DFT results

Q: What does r²SCAN+rVV10 give for a surface N atom (bonded to 3 Ga, and to Al of the adsorbate; 0.1 Å above the adsorbate-free surface's top heavy atom; one of 2 alike) beside reacted AlMe3 (split into CH3Al (on Ga and N) and 2 × CH3 (on Ga)) on clean GaN(101̄0) (θ = 1.01 nm⁻²) (remark: other products may be lower)?
A: The shortest bond length N-Ga is 1.95 Å, the longest bond length N-Ga is 2.03 Å and the bond length N-Al (to the adsorbate) is 1.88 Å.